DFT results

When HfZr2Sb2 in P4/mbm is calculated with r²SCAN, the 5p-projected electron count per Sb site in the occupied bands is 3.5 and the DOS-weighted average of E − EF over occupied Sb 5p states is -4.10 eV.
When monoclinic CsK2AcCl6 in P21/c is calculated with r2SCAN+rVV10, the 5p-projected electron count per Cs site in the occupied bands is 6.0, the barycentre of the filled part of the Cs 5p band referenced to the valence band edge Ev is -5.63 eV, the 3p-projected electron count per K site in the occupied bands is 6.0, the barycentre of the filled part of the K 3p band referenced to the valence band edge Ev is -11.00 eV, the 6d-projected electron count per Ac site in the occupied bands is 1.6 and the 5f-projected electron count per Ac site in the occupied bands is 0.5.
We ran r2SCAN+rVV10 on monoclinic Tl3La2CeTe6 in C2/m and found that its 6s-projected electron count per Tl site in the occupied bands is 1.9, its barycentre of the filled part of the Tl 6s band referenced to the valence band edge Ev is -4.93 eV, its 6p-projected electron count per Tl site in the occupied bands is 1.0, its 5d-projected electron count per La site in the occupied bands is 1.8, its 4f-projected electron count per La site in the occupied bands is 0.2 and its barycentre of the filled part of the La 4f band referenced to the valence band edge Ev is -1.53 eV.
We ran r²SCAN on tetragonal MnPt9In2 in P4/mmm and found that its 3d-projected electron count per Mn site in the occupied bands is 5.5, its DOS-weighted average of E − EF over occupied Mn 3d states is -2.82 eV, its 5d-projected electron count per Pt site in the occupied bands is 9.0, its DOS-weighted average of E − EF over occupied Pt 5d states is -3.25 eV, its 5s-projected electron count per In site in the occupied bands is 1.2 and its DOS-weighted average of E − EF over occupied In 5s states is -6.48 eV.
When monoclinic La4Mg3Co2 in P2/m is calculated with r²SCAN, the 5d-projected electron count per La site in the occupied bands is 2.7, the DOS-weighted average of E − EF over occupied La 5d states is -1.49 eV, the 4f-projected electron count per La site in the occupied bands is 0.1, the DOS-weighted average of E − EF over occupied La 4f states is -1.09 eV, the 3d-projected electron count per Co site in the occupied bands is 7.8 and the DOS-weighted average of E − EF over occupied Co 3d states is -1.89 eV.
We ran r2SCAN+rVV10 on triclinic C32H34N4O10 in P-1 and found that its 2p-projected electron count per N site in the occupied bands is 3.0 and its barycentre of the filled part of the N 2p band referenced to the valence band edge Ev is -5.26 eV.
When monoclinic MnNi2PdPt in P21/m is calculated with r²SCAN, the 3d-projected electron count per Mn site in the occupied bands is 5.5, the DOS-weighted average of E − EF over occupied Mn 3d states is -2.76 eV, the 3d-projected electron count per Ni site in the occupied bands is 8.8, the DOS-weighted average of E − EF over occupied Ni 3d states is -1.96 eV, the 4d-projected electron count per Pd site in the occupied bands is 9.3 and the DOS-weighted average of E − EF over occupied Pd 4d states is -3.16 eV.
When tetragonal Cs2PtI2Cl4 in I4/mmm is calculated with r2SCAN+rVV10, the 5p-projected electron count per Cs site in the occupied bands is 6.0, the barycentre of the filled part of the Cs 5p band referenced to the valence band edge Ev is -7.38 eV, the 5d-projected electron count per Pt site in the occupied bands is 8.4, the barycentre of the filled part of the Pt 5d band referenced to the valence band edge Ev is -2.91 eV, the 5p-projected electron count per I site in the occupied bands is 5.1 and the barycentre of the filled part of the I 5p band referenced to the valence band edge Ev is -1.75 eV.